MgCdTeSe [I212121]
functional: revTPSS
remark: doubtful: it includes the strain energy of another functional's geometry
ΔE_mix vs. I-42d MgCdTe2 and I-42d MgCdSe2: 14.59 meV atom⁻¹